First-principles data

## trigonal Al3AsSb2 [No. 156]
r2SCAN+SOC results
electron effective mass: 0.13 electron masses